Simulation summary

Mg4TeSe3 (R3m), (11-20) surface, 8.7 Å film | SCAN | calculated electronic band gap: 2.84 eV
HfVO4 (Pc) | GGA-PBE | V/N: 10.8 A^3/atom
Ir3V (I4/mmm) | GGA-PBEsol | mean density of states in a window of roughly ±0.4 eV centred on EF: 0.784 states/eV per atom
BaFe2Al9 (P6/mmm), Co substituting for Fe, 1 in 4 | GGA-PBE | ΔE_sub: -0.63 eV